the reaction Al(N(CH3)2)2* + TiBr4* → Al(N(CH3)2)2Br* + TiBr3* on Al-terminated Al3Ti(110) by harmonic transition-state theory on r2SCAN+rVV10//rev-vdW-DF2 (remark: the same calculation in rev-vdW-DF2 missed its lab check on barriers; may include the slab's own magnetism; the program warned about an electronic state) → base-10 logarithm of the per-site forward rate constant in s⁻¹ at 200 °C and unit coverages 7.4, base-10 logarithm of the per-site forward rate constant in s⁻¹ at 300 °C and unit coverages 8.3, base-10 logarithm of the per-site forward rate constant in s⁻¹ at 400 °C and unit coverages 8.9, log10 of the reverse rate constant in s⁻¹ at 300 °C, per site at unit coverages 7.0
RuO₄ adsorbed on bare TiSi₂(001), Strukturbericht type C54, coverage 0.64 per nm², reacted: split into RuO3 (on Si and Ti) and O (on Si and Ti), 1 Ru-O bond opened by optB88-vdW (remark: not checked against measurements; the thin slab distorts; the surface is metastable, as it has a lower form; other products may be lower) → reactive adsorption energy from the gas (negative if exothermic) -10.62 eV
AgCu₄Zr (space group F4̄3m), DFT-r2SCAN optimised crystal structure by r2SCAN + spin-orbit coupling → Sharvin conductance per unit area through the (001) plane 0.615 ×10¹⁵ S/m², Sharvin conductance per unit area through the (110) plane 0.654 ×10¹⁵ S/m², Sharvin conductance per unit area through the (111) plane 0.640 ×10¹⁵ S/m²
atomic Cl adsorbed on Si-terminated tetragonal MoSi2(112) precovered with 9.7 O per nm², 1.24 nm² cell by rev-vdW-DF2 (remark: the surface itself rearranges; the layer rearranges into a lower form than its reference; the layer has a lower arrangement that the search missed; the search may have missed a lower arrangement of the layer; may include a further rebuilding of the surface) → shortest interfacial Cl–Si bond, adsorbate Cl to surface Si 2.07 Å
Al(CH₂CHCH₂)(C₂H₅)₂* fragmentation step giving Al(CH₂CHCH₂)(C₂H₅)* + C₂H₅* on an IrAl(110) slab with an Al/Ir mixed termination by rev-vdW-DF2 → r(Al···C) of the scissile bond in the transition structure 2.80 Å, imaginary frequency of the transition state (magnitude, rigid slab) 16 cm^-1, transition-state net Bader charge of the adsorbate 0.25 e, ZPE difference between transition state and initial state 0.00 eV
beta-N₄Si₃, point defect Irᵢ, total magnetic moment 2 μB for q = +1 and 1 μB for q = 0 by DD-r2SCAN + one-dimensional multiphonon theory with HSE06 coupling (remark: from an extrapolated curve; depends on where the coupling is taken; such values missed their lab check badly, and real capture can be far faster) → σ_p (direct multiphonon, 300 K, q = 0) 2e-23 cm²
amorphous SiO₂ surface with an OH density of 4.1 nm⁻², reaction O-H* + Ru(EtCp)2 → O-Ru(EtCp)* + EtCpH (Ru(EtCp)2 = bis(ethylcyclopentadienyl)ruthenium) at a full inhibitor layer of (3-aminopropyl)triethoxysilane (bound by APTES + H* → SiC7H18NO2* + C2H6O; 1.4 per nm²), 10 Pa gas pressure, 1.45 nm² cell by transition-state theory on rev-vdW-DF2//r2SCAN+rVV10 (remark: not checked against measurements; an unconfirmed saddle; one patch of a glass that a learned potential made; the slab has a lower form; with estimated vibrations) → E_a(from adsorbed state, 250 °C) in the Arrhenius rate law 2.66 eV, base-10 logarithm of the unimolecular rate constant from the adsorbed state in s⁻¹ at 250 °C -14.6, log10 of the backward rate constant (s⁻¹) at 250 °C 7.1, log10 of the reaction probability per surface collision at 250 °C -26.3
SiH₂I₂* → SiHI₂* + H* on Cu(111) by optB88-vdW//rev-vdW-DF2 (remark: the same calculation in rev-vdW-DF2 missed its lab check; an adsorbate has partly split; the barrier may be far too high, as the path may not begin at the reactant's lowest pose; it probably has a faster way to split; only an estimate, as no saddle converged; a reactant or product has no intact minimum) → barrier height from the adsorbed reactant to the transition state 0.68 eV